Simulation summary

When Co diffusion along the Σ13 (431)[-111] symmetric tilt grain boundary in fcc Cu is calculated with r²SCAN (remark: this method missed its lab check), the E<sub>a</sub> along [-111], with any defect formation energy included is 1.44 eV and the E<sub>a</sub> along [2-57], with any defect formation energy included is 1.44 eV. When W self-diffusion in bulk W is calculated with GGA-PBEsol (remark: the same calculation in r2SCAN missed its lab check), the activation energy of diffusion, E<sub>a</sub>, with any defect formation energy included is 5.15 eV. When Ru diffusion along the Σ3 (112)[1-10] symmetric tilt grain boundary in bcc Mo is calculated with RPBE (remark: the same calculation in r2SCAN missed its lab check), the E<sub>a</sub> along [1-10], with any defect formation energy included is 3.53 eV, the E<sub>a</sub> along [11-1], with any defect formation energy included is 3.56 eV, the activation energy difference relative to bulk diffusion, along the easiest direction is 0.04 eV and the activation enthalpy of s·δ·D<sub>gb</sub> relative to volume diffusion, lowest-energy direction is -0.37 eV.